DFT results

Within band alignment (HSE06, as a correction to r2SCAN+rVV10), the (21-31) surface of Zn2GeO4 (space group R-3) (against: CdTe) (remark: about 0.3 eV more on a face of like energy) is found to have a HSE06 valence band offset (hole barrier) from CdTe at the most stable surface of 2.54 eV.